DFT results

Crystal; Space group; Case; Functional; Remark; Substitution energy [eV]
Mn₂CoNi₅; P4/mmm; Mo on the Mn site (next to 12 Ni), on 1 of 8 sublattice sites; PBEsol; -; -0.1
HfFePd₆; P6₃/mmc; Pt on the Pd site (site 2 of 2), on 1 of 24 sublattice sites; PET-OMat-S (machine-learned potential); -; -0.2
lithium bromide (LiBr); P4₂/mnm; Te on the Br site, on 1 of 16 sublattice sites; PBEsol+D3(BJ); doubtful: it includes the strain energy of another functional's geometry; 3.8
Pd₃In; Pm-3m; Rh on the Pd site, on 1 of 24 sublattice sites; HSE06; -; 0.9
ordered CsNa₀.₅Li₁.₅As; Pm; Hg on the Na site, on 1 of 4 sublattice sites; PBEsol; doubtful; 0.4
Zr₃PtPd₂Al₃; P31m; Cu on the Pd site, on 1 of 6 sublattice sites; MACE-MPA-0 (machine-learned potential); -; 1.0
MgCdHg2Te4; R3m; Zn substituting for Cd, 1 in 4; LDA; doubtful: it includes the strain energy of another functional's geometry; 0.0
aluminum antimonide (AlSb); -; W on the Al site, on 1 of 27 sublattice sites; PBEsol; doubtful; 4.2
Ni₅GeS₂; I4/mmm; Br on the S site, on 1 of 8 sublattice sites; LDA; doubtful: it includes the strain energy of another functional's geometry; 0.6
Ti5Si3; P63/mcm; Cd substituting for Si, 1 in 12; TM; doubtful: it includes the strain energy of another functional's geometry; 3.2
In₃Al₄P₆As; Cm; Ge on the Al site (site 3 of 4), on 1 of 12 sublattice sites; MACE-MPA-0 (machine-learned potential); -; 1.5
La₂PtCu₃Al₄; C222; Pb on the Al site (site 2 of 3), on 1 of 12 sublattice sites; PBEsol; -; 0.5
ordered Mg₀.₂₅Cd₀.₅Hg₀.₂₅Te; Pm; Cu on the Mg site, on 1 of 4 sublattice sites; HSE06; doubtful; 2.5
YbFe₂Ge₂; I4/mmm; Zn on the Ge site, on 1 of 10 sublattice sites; rVV10; doubtful: it includes the strain energy of another functional's geometry; 0.5
barium orthotitanate (Ba₂TiO₄); P2₁/c; Ca on the Ba site (8-fold site), on 1 of 8 sublattice sites; HSE06; -; 0.1
TaRh2Zn; I4/mmm; Ga substituting for Zn, 1 in 8; r2SCAN+SOC; doubtful: it includes the strain energy of another functional's geometry; -0.3
filled skutterudite ThPt₄Ge₁₂; -; Ag on the Pt site, on 1 of 8 sublattice sites; MACE-MPA-0 (machine-learned potential); -; 2.2
Pd2B; Pnnm; Mg substituting for Pd, 1 in 16; r2SCAN; -; 0.3
Cd₂ZnS₂Se; R3; P on the Se site (next to 4 Cd), on 1 of 4 sublattice sites; HSE06; -; 2.6
TaIrSi; Pnma; Sb on the Si site, on 1 of 8 sublattice sites; SevenNet-l3i5 (machine-learned potential); -; 2.5
Ca₃Pt₂Ga₉; C2/m; Ta on the Ca site (16-fold site), on 1 of 6 sublattice sites; r2SCAN; -; 3.4
Lu₄Zr₃O₁₂; P-1; vanadium on the Zr site (site 2 of 2), on 1 of 6 sublattice sites; HSE06; doubtful: it includes the strain energy of another functional's geometry; 3.5
CuBS₂; I-42d; Zn on the B site, on 1 of 10 sublattice sites; HSE06; doubtful: it includes the strain energy of another functional's geometry; 0.4
Ge3Si8C; P3m1; As substituting for Si (site 5 of 8), 1 in 32; r2SCAN+SOC; doubtful: it includes the strain energy of another functional's geometry; 0.1